Calculated properties

When a surface Hf atom (bonded to 6 O, and to Cl of the adsorbate; 1.3 Å below the adsorbate-free surface's top heavy atom; one of 3 alike) beside reacted SOCl2 (split into ClOS (on Hf and O) and Cl (on Hf)) on clean m-HfO<sub>2</sub>(-111) (adsorbed at an areal density of 0.76/nm²) is calculated with r²SCAN ΔSCF on r²SCAN+rVV10 geometries (remark: its lab check passed, but had no case like this; other products may be lower; less sure for a transition metal in a compound), the core-level Hf 4f7/2 binding-energy shift (relative to the substrate's own line) is 0.11 eV, the initial-state part of the Hf 4f7/2 shift (relative to the substrate's own line) is 0.09 eV and the final-state (screening) part of the Hf 4f7/2 shift (relative to the substrate's own line) is 0.02 eV.
When the reaction O2 → O* + O* (dissociative adsorption) on Cu(111) clean surface (0.88 nm² slab cell) is calculated with r²SCAN+rVV10, the Bader charge of the reacting Cu atom at the transition state is 0.32 e.